O$_{8}$Si$_{3}$Ti (P3), under 1.5 GPa pressure; WC; hole conductivity effective mass (directional harmonic mean): 1.880 mₑ
Sc2Ta2Al3 (P6/mmm); WC; N(E) within ~0.2 eV of E$_{F}$: 0.585 states/eV per atom
Ga2B2PSb3 (R3m); PBEsol; D$_{calc}$: 5.535 g cm⁻³; average distance from each atom to its closest neighbor: 2.256 Å; cell parameter a: 3.867 Å; c-axis length: 38.74 Å; mean B-site bond distance (CN = 4): 2.290 Å
AlAsGa$_{2}$P$_{2}$ (Imm2); GFN1-xTB (tight binding); Hill shear modulus: 35.24 GPa; Young's modulus (Voigt–Reuss–Hill average): 89.47 GPa
palladium nickel silicide Pd$_{3}$Ni$_{5}$Si$_{8}$ (Cm), -1.5% uniaxial deformation along [001]; LDA; average volume per atom: 12.6 Å3/atom
Na6SbBi (P-6m2), on the lattice of Na6AsBi; PBEsol; average distance from each atom to its closest neighbor: 3.046 Å; mean Sb-site bond distance (CN = 11): 3.232 Å
Ga$_{4}$SSe$_{2}$Te (Cm), +2.4% biaxial strain parallel to (001); PBEsol; hole conductivity effective mass (directional harmonic mean): 0.307 mₑ
HfN$_{2}$OZr (Cm), +4.5% biaxial strain parallel to (010); mBJ; electron effective mass: 2.55 mₑ